CoAg3 [Pm-3m] was studied in r²SCAN (remark: not the ground state; doubtful: it includes the strain energy of another functional's geometry), where its ΔH_mix from the Fm-3m end members Ag and Co equals 448.3 meV per atom.

Within r²SCAN, Co3Ag [Pm-3m] (remark: doubtful: it includes the strain energy of another functional's geometry) is found to have a ΔH_mix from the Fm-3m end members Ag and Co of 323.8 meV per atom.